rhombohedral Zn4Mg3O7 (R3m) / r2SCAN / formation energy from the elements: -2.14 eV/atom